Al5BN6 [R3] / GLLB-SC / computed smallest direct gap: 6.636 eV